Calculated properties

a supported Bi_2 cluster on a single layer of MoSe2 (lowest flat-lying form) was studied in r2SCAN+rVV10, where its smallest Bi-Bi separation within the cluster equals 2.68 Å, its shortest distance to a surface Se atom equals 3.56 Å, its net Bader charge of the cluster equals 0.11 e, its net spin magnetization of the cluster by Hirshfeld partitioning equals 0.1 μB and its adhesion energy from a single-point free-cluster reference at the supported geometry (positive if bound) equals 0.43 eV.
Within r2SCAN+rVV10, a 2-atom bismuth nucleus on the clean TaC(100) surface (lowest flat-lying form) is found to have a smallest Bi-Bi separation within the cluster of 3.83 Å, a shortest distance to a surface C atom of 2.30 Å, a net Bader charge of the cluster of -0.06 e, a net spin magnetization of the cluster by Hirshfeld partitioning of 0.0 μB and an adhesion energy from a single-point free-cluster reference at the supported geometry (positive if bound) of 4.88 eV.